Simulation summary

Task: estimate the PBE0-D3(BJ)//ωB97X-D3(BJ) result for gas-phase NH3 activation by Ir(CH2CHCH2)(CO)2 through oxidative addition to yield IrH(CH2CHCH2)(NH2)(CO)2 (remark: the same calculation in ωB97M-V missed its lab check on activation energies).
Answer: activation enthalpy at 298 K (from separated reactants, singlet path) 133.1 kJ/mol

Q: What does scalar-relativistic MP2 give for a neutral Na atom interacting with a neutral Te atom in vacuum (for the lowest-energy unrestricted determinant found) (remark: unlike r2SCAN's)?
A: The net number of unpaired spins (0.3 Å apart) is 1.

Task: estimate the HSE06 on r2SCAN+rVV10 geometries result for Sc-doped, O-deficient tetragonal Hf0.5Zr0.5O2 (P42/nmc) with Sc on 12.5% of cation sites and compensating vacancies on 3.12% of O sites (film constrained in plane to the (111) net of the polar phase, biaxially strained by +2%, own lowest-energy orientation, alloy modeled by one Hf14Zr14Sc4O62 SQS) (remark: not checked against measurements; the tetragonal cell is distorted, and is tetragonal only on average).
Answer: computed band gap (counting any defect levels) 5.66 eV

Q: What does ωB97M-V//ωB97X-D3(BJ) give for the gas-phase dissociation HfCl2(OiPr)⁺ → HfCl(OiPr) + Cl⁺ (remark: not checked against measurements; the spin-orbit correction may lower a closed shell slightly too much)?
A: The dissociation energy at 0 K is 11.05 eV.